crystal; space group; case; theory; remark; surface energy σ [J m⁻²]
WCo₃(100); I4/mmm; 3.6 Å film; DFT (r2SCAN); doubtful; 2.86
Fe₆CoPt₂Ni(110); P4mm; 7.7 Å film; r2SCAN+rVV10; doubtful: it includes the strain energy of another functional's geometry; 2.65
ScPdAuZn; F-43m; (110) surface, 11.3 Å film; r2SCAN+D3(BJ); -; 1.59
Ni₅Sn(100); Cmmm; 3.7 Å film; MACE-MPA-0 (machine-learned potential); -; 1.74
Sr₂RuGa₃(101̄0); P6₃/mmc; 14.9 Å film; DFT (PBEsol); -; 0.75
Rh3NiGa2; P-3m1; (11-20) surface, 6.3 Å film; DFT (PBEsol); -; 2.00
CdHg₂Zn₂Se₅(112̄0); R3m; 4.2 Å film; DFT (r2SCAN); -; 0.22
LaPt₂B₂C(100); I4/mmm; 7.7 Å film; hybrid DFT (HSE06); doubtful: it includes the strain energy of another functional's geometry; 1.85
CuBSSe(010); Cc; 14.4 Å film; PBEsol+D3(BJ); doubtful: it includes the strain energy of another functional's geometry; 0.90
PaCl4; I41/amd; (001) surface, 11.2 Å film; PET-OMat-S (machine-learned potential); -; 0.06
Ta₄Mo₃(0001); R3̄m; 6.5 Å film; SevenNet-l3i5 (machine-learned potential); -; 2.65
La2NBi; P4/nmm; (100) surface, 11.9 Å film; DFT (r2SCAN); -; 0.89
Tl₅Cl₃Br₂(010); C2/m; 6.6 Å film; PET-OMat-S (machine-learned potential); -; 0.14
CsKCd2P2; P-3m1; (11-20) surface, 4.4 Å film; hybrid DFT (HSE06); -; 0.31
BaAuZnIn; R3m; (11-20) surface, 6.8 Å film; optPBE-vdW; doubtful: it includes the strain energy of another functional's geometry; 0.60
BaAuZn2Si; I4mm; (100) surface, 6.6 Å film; DFT (PBEsol); -; 0.90
SrAg3Ga2; C2/m; (110) surface, 12.4 Å film; DFT (PBEsol); -; 0.96
CsThS₂F(100); P2₁/m; 7.9 Å film; hybrid DFT (HSE06); -; 0.42
In₃Te(110); P4/mmm; 5.6 Å film; HSE03; doubtful: it includes the strain energy of another functional's geometry; 0.26
Hg₂ZnSeTe₂(010); Cm; 6.6 Å film; DFT (PBEsol); -; 0.24
MgLa3Al2; P-3m1; (11-20) surface, 8.0 Å film; r2SCAN+D4; -; 1.00
Au₃Ag₂(110); P4/m; 4.5 Å film; DFT (LDA); doubtful: it includes the strain energy of another functional's geometry; 1.74
CaTaN2; R-3m; (10-10) surface, 9.1 Å film; r2SCAN+SOC; -; 2.22
SrMg₂O₃(010); Immm; 4.1 Å film; r2SCAN+D3(BJ)-ATM; -; 1.15
CsRbO(112̄0); R3m; 4.1 Å film; SevenNet-l3i5 (machine-learned potential); -; 0.19
Hf3Se4; C2/m; (110) surface, 13.7 Å film; rev-vdW-DF2; doubtful: it includes the strain energy of another functional's geometry; 1.01
Co₂Ge(100); Pnma; 7.4 Å film; DFT (r2SCAN); -; 1.42
ZrPo(101̄0); P6₃/mmc; 16.3 Å film; DFT (PBEsol); -; 0.80
MgPbSSe(112̄0); P6̄m2; 6.0 Å film; HISS; doubtful: it includes the strain energy of another functional's geometry; 0.54
PtSnTe(100); Pca2₁; 6.5 Å film; PET-OMAD-S (machine-learned potential); -; 0.79
PtGaSi(100); P4/nmm; 10.3 Å film; DFT (r2SCAN); -; 1.22
Zr2N; I41/amd; (110) surface, 7.9 Å film; vdW-DF; doubtful: it includes the strain energy of another functional's geometry; 2.24